Simulation summary

| compound | space group | system | method | remark | result |
|---|---|---|---|---|---|
| aluminum (Al) | Fm-3m, cubic | substitutional Ta, supercell size: 108 sites | r2SCAN meta-GGA | - | local magnetic moment on Ta 0.00 Bohr magnetons |
| a-Si3N4 surface bearing 4.3 NH2 groups and 4.3 NH groups per nm² | - | H2O adsorbed on a full inhibitor layer of benzotriazole (bound by benzotriazole + NH2* → C6H4N3* + NH3; 3.4 per nm²), supercell area 1.16 nm², p_gas = 10 Pa | transition-state theory on HSE06-D3(BJ)//r2SCAN+rVV10 | r2SCAN+rVV10 missed its lab check on layers' densities and losses; one patch of a glass that a learned potential made; the slab has a lower form | log10(θ) at adsorption-desorption equilibrium for the intact molecule, 250 °C, reactions ignored -6.7 |
| amorphous In-Ga-Zn-O (In:Ga:Zn = 1:1:2) | - | H atom (neighbours Zn at 1.61 Å (which has 3 O), Ga at 1.73 Å (4 O); nearest O at 2.61 and 2.68 Å) at an O vacancy holding one H (charge -1; as H on metal; the missing O was bonded to 1 In, 1 Ga and 2 Zn; nearest metals Zn at 2.1 Å, In at 2.3 Å, Zn at 2.3 Å, Ga at 2.5 Å and Ga at 3.4 Å) | r2SCAN meta-GGA | such values missed their lab check, which had only other elements; a learned potential made the glass; metals trap two of the electrons, and in HSE06 such forms are almost never as stable as charge +1; includes a lasting rearrangement of the glass | ²H quadrupole coupling C_Q (eQV_zz/h) 0.080 MHz; EFG asymmetry parameter η 0.27 |
| bare Ru(0001) | - | reaction Hf(MeCp)2Me(OMe) → Hf(MeCp)2(OMe)* + Me* (Hf(MeCp)2Me(OMe) = methoxo(methyl)bis(methylcyclopentadienyl)hafnium) at a full inhibitor layer of bis(dimethylamino)dimethylsilane (bound by SiMe2(NMe2)2 → SiC6H17N2* + ½ H2; 1.9 per nm²), 1.57 nm² cell, gas at 10 Pa | transition-state theory on r2SCAN+rVV10 | not checked against measurements; a product has no bond to the surface, and might desorb; an unconfirmed saddle; the inhibitors move aside, over an unknown barrier; the product can fall back, so it assumes a further step that takes 1 s; with estimated vibrations | log10 of the site-normalized net reaction rate in s⁻¹ at 150 °C, with competing channels neglected -18.5; log10 of the site-normalized net reaction rate in s⁻¹ at 250 °C, with competing channels neglected -18.4; log10 of the site-normalized net reaction rate in s⁻¹ at 350 °C, with competing channels neglected -18.2 |
| F⁻-induced Si–O bond scission in the SiO2 model cluster Si(OH)F2-OSiH3 in water | - | 3 additional explicit water molecules, 1 M etchant, associative mechanism | LC-ωPBE-D3(BJ)/SMD//B3LYP-D4 | this method missed its lab check | effective activation Gibbs energy at 25 °C (maximum rise above the lowest preceding minimum, reactants included) 65.4 kJ mol⁻¹; common logarithm of the transition-state theory (TST) rate per bond per second in 1 molar etchant at 25 °C 1.3 |
| bare Ta(110) | - | ordered monolayer of the phosphonic acid C18H39O3P (R-PO(OH)2 → RPO3H* + ½ H2, R = octadecyl), 3.72 molecules per nm², 2 per cell | rev-vdW-DF2 | this kind of calculation missed its lab check | adlayer thickness from the outermost atom of the uncoated surface to that of the adsorbates, disregarding hydrogen 18.2 Å |
| uncovered Cu(111) compared with a SiOCH surrogate, methylated amorphous SiO2 carrying 2.8 Si-bound CH3 and 1.4 OH per nm² | - | initial uptake of RuO4 after the inhibitor benzotriazole (100 Pa; a full layer wherever it stays), precursor partial pressure 10 Pa | transition-state theory on optB88-vdW//r2SCAN+rVV10 (no better than guessing on published processes) | r2SCAN+rVV10 missed its lab check on sticking probabilities; first steps on ideal surfaces, not a film's selectivity; one patch of a glass that a learned potential made; the slab may have a lower form; this approach missed its lab check on selectivity; uptake on Cu(111) is rough; uptake on SiOCH may be too low | log10 of the ratio of the uptake rate on Cu(111) to that on SiOCH at 150 °C 6.9; log10 of the ratio of the uptake rate on Cu(111) to that on SiOCH at 250 °C 5.7; log10 of the ratio of the uptake rate on Cu(111) to that on SiOCH at 350 °C 4.9 |
| GaF3(01-12) at its fivefold site | - | top Ga atom (originally bonded to 5 F) carrying 2 OCH3 (the surface has 2 F fewer), 2.01 nm² surface cell | r2SCAN+rVV10 | a state may be metastable | net Bader charge on the Ga atom 2.14 e; total Bader charge of the ligands -1.19 e; displacement of the Ga atom away from the surface 0.14 Å; minimum bond length of the Ga atom to the surface 1.84 Å; remaining back-bond count of the Ga atom to the surface 3 |
| amorphous-phase Ti42C17N41 | - | NM calculation | r2SCAN meta-GGA | not checked against measurements; a learned potential made the glass | mass density (ρm) 4.28 g/cm3; density of states at the Fermi level 0.25 states/(eV atom) |
| HNEt2 adsorbed on bare α-Al2O3(0001) | - | coverage 0.73 × 10¹⁴ cm⁻², molecular state | HSE06-D3//r2SCAN+rVV10 | - | binding energy to the surface (negative if bound) -2.40 eV |
| low-density a-InGaZnO4 model with ρ = 4.75 g·cm⁻³ | - | Zn atom (bonded to 4 O; 3.27 Å from the defect) at an O vacancy (charge +2; the missing O was bonded to 1 In and 2 Ga; nearest metals In at 2.5 Å, Ga at 2.6 Å, Ga at 2.8 Å, Zn at 3.3 Å and Zn at 3.3 Å) | r2SCAN meta-GGA | such values missed their lab check; a learned potential made the glass | QCC C_Q for Zn-67 24.7 MHz; EFG asymmetry parameter η 0.86 |
| reaction Zr(CH3NCH2)(N(CH3)2)3* → Zr(N(CH3)2)3* + CH3NCH2* on Si-terminated ZrSi2(021) (axes c < a < b) | - | - | r2SCAN+rVV10//rev-vdW-DF2 | the same calculation in rev-vdW-DF2 missed its lab check | transition-state energy relative to the adsorbed reactant 1.44 eV |
| aqueous cleavage of the In-O bond of In(OH)2(H2O)-OGa(OH)2(H2O) (a cluster model of an oxide of In, Ga, Zn or Sn, such as IGZO or ITO) by HF | - | 3 added explicit waters, c(etchant) = 1 mol/L, via initial addition of the new group to the metal | LC-ωPBE-D3(BJ)/SMD//B3LYP-D4 | this method missed its lab check; the metal has fewer neighbors than in many solids, so may react far more easily than its film; the metal may hold too few waters; ωB97M-V's barriers on metals are below measured ones; forms with a further bridge, which can be much lower, were left out | effective activation Gibbs energy at 25 °C (maximum rise above the lowest preceding minimum, reactants included) 39.3 kJ mol⁻¹; common logarithm of the transition-state theory (TST) rate per bond per second in 1 molar etchant at 25 °C 5.9 |
| the gas-phase reaction YCp2(NHtBu) → YCp2 + NHtBu | - | - | a collision-limit estimate on ωB97M-V//PBE0-D3(BJ) | not checked against measurements | log10 k∞ (s⁻¹), upper bound, 200 °C -23.1; log10 k∞ (s⁻¹), upper bound, 300 °C -15.5; log10 k∞ (s⁻¹), upper bound, 400 °C -10.2 |
| gaseous BBr2I | - | name: dibromoiodoborane | r2SCAN-D4//ωB97X-D3(BJ) | this method's mean absolute error is over its lab check's limit | vertical IE 9.42 eV |
| gaseous [Au(iPr-fmd)]2 | - | iPr-fmd: N,N'-diisopropylformamidinato | PBE0-D3(BJ) | - | μ 0.01 D; HOMO eigenvalue -5.31 eV; calculated H-L gap 5.02 eV; ZPVE 1144.6 kJ mol⁻¹; standard molar entropy at 298 K 712 J/(mol K); wavenumber of the strongest IR-active mode in the harmonic approximation 1684 1/cm |